DFT results

According to vdW-DF, Cd6Te5Se (space group Cm) has a formation energy from the elements of -0.5 eV per atom. At the r2SCAN level, Ti3Co3SiGe2 (space group P-6) (remark: doubtful: it includes the strain energy of another functional's geometry) shows a formation energy from the elements of -0.6 eV per atom. At the r2SCAN level, Sr4Al3GaSi4H4 (space group P3m1) shows a formation energy from the elements of -0.5 eV per atom. According to PET-MAD-S 1.6 (machine-learned potential), In2Al3GaAs6 (space group C2) has a formation energy from the elements of -0.5 eV per atom.